According to r²SCAN, WLiNa2O3F3 (R3, rhombohedral) (remark: doubtful: the cell and its end members may not have kept one structure) has an energy of mixing from Na3WO3F3 and Li3WO3F3 in the R3 structure of 8.654 meV/atom.